First-principles data

CdIn4As4Se [No. 160], (11-20) surface, 6.5 Å thick film
functional: PET-OMAD-S (machine-learned potential)
surface energy: 0.52 J/m2

Mg2RuH6 [No. 225], (111) surface, 11.4 Å thick film
functional: BLYP
remark: doubtful: it includes the strain energy of another functional's geometry
surface energy: 0.25 J/m2

Ru3CuAl2 [No. 164], (11-20) surface, 8.4 Å thick film
functional: DFT (PBEsol)
surface energy: 2.38 J/m2

Ti3Zn2Ga [No. 123], (110) surface, 4.0 Å thick film
functional: r2SCAN meta-GGA
surface energy: 1.75 J/m2

CsGaP [No. 71], (100) surface, 5.8 Å thick film
functional: HSE06 hybrid DFT
remark: doubtful: it includes the strain energy of another functional's geometry
surface energy: 0.66 J/m2

In4P3As [P3m1], (11-20) surface, 8.4 Å film
functional: PET-MAD-S 1.6 (machine-learned potential)
surface energy: 0.59 J/m2

V11Fe [No. 71], (001) surface, 18.6 Å thick film
functional: HSE06 hybrid DFT
remark: doubtful: it includes the strain energy of another functional's geometry
surface energy: 2.80 J/m2

Cu2O [P43212], (101) surface, 10.5 Å film
functional: r2SCAN+D3(BJ)-ATM
remark: doubtful: the cells may differ in a second way, such as a distortion that only some of them made, so their differences needn't come from the stated change
surface energy: 0.46 J/m2

Sc2In2GaN5 [No. 71], (010) surface, 9.1 Å thick film
functional: optB88-vdW
remark: doubtful: it includes the strain energy of another functional's geometry
surface energy: 1.04 J/m2

Zr3Mn2Zn [No. 123], (110) surface, 6.8 Å thick film
functional: WC
remark: doubtful: it includes the strain energy of another functional's geometry
surface energy: 2.09 J/m2

Y2Pt2Sn [P4/mbm], (100) surface, 7.6 Å film
functional: HSE06 hybrid DFT
remark: doubtful: it includes the strain energy of another functional's geometry
surface energy: 1.43 J/m2

Mg2Sc2MnS6 [No. 12], (110) surface, 5.2 Å thick film
functional: r2SCAN meta-GGA
surface energy: 0.88 J/m2

LaCuIn [No. 189], (10-10) surface, 19.3 Å thick film
functional: r2SCAN+SOC
remark: doubtful: it includes the strain energy of another functional's geometry
surface energy: 1.13 J/m2

Hf8Sn [No. 139], (100) surface, 14.2 Å thick film
functional: r2SCAN meta-GGA
remark: doubtful: it includes the strain energy of another functional's geometry
surface energy: 2.17 J/m2

Rb2YScS4 [No. 164], (11-20) surface, 3.9 Å thick film
functional: r2SCAN meta-GGA
surface energy: 0.42 J/m2

LaPtPdAl2 [P4/nmm], (100) surface, 4.4 Å film
functional: HSE12s
remark: doubtful: it includes the strain energy of another functional's geometry
surface energy: 1.27 J/m2

Ir4Rh4Ni [No. 139], (110) surface, 11.3 Å thick film
functional: HSE12s
remark: doubtful: it includes the strain energy of another functional's geometry
surface energy: 2.75 J/m2

YNiAl3 [No. 62], (010) surface, 4.0 Å thick film
functional: rev-vdW-DF2
remark: doubtful: it includes the strain energy of another functional's geometry
surface energy: 1.63 J/m2

CaTiN2 [No. 59], (100) surface, 5.4 Å thick film
functional: PET-OMAD-S (machine-learned potential)
surface energy: 1.38 J/m2

TaW2Mo [No. 216], (110) surface, 11.2 Å thick film
functional: r2SCAN+SOC
surface energy: 3.29 J/m2

BaPdAs [No. 187], (11-20) surface, 10.8 Å thick film
functional: r2SCAN+SOC
surface energy: 0.86 J/m2

Hf3C2 [No. 166], (11-20) surface, 6.5 Å thick film
functional: r2SCAN meta-GGA
surface energy: 2.98 J/m2

IrRhCoCu [P3m1], (11-20) surface, 4.0 Å film
functional: PET-OMat-S (machine-learned potential)
surface energy: 2.32 J/m2

MoPd3 [R-3m], (11-20) surface, 11.0 Å film
functional: r2SCAN+rVV10+SOC
remark: doubtful: it includes the strain energy of another functional's geometry
surface energy: 2.29 J/m2